Simulation summary

crystal & space group & case & theory & remark & result \\
\hline
Cu2WP2Cl2 & - & neutral P vacancy in a sheet, 28-atom cell & PBEsol & doubtful & E$_{vac}$ − E$_F$ 4.10 eV \\
ordered InSe$_{0.5}$S$_{0.5}$ & P-3m1, No. 164 & sheet, thickness of 3 layers & r2SCAN & doubtful & electron affinity χ 4.53 eV \\